We ran r²SCAN on CrHf2Rh (P4/mmm, #123) and found that its E_form is -0.4 eV/atom.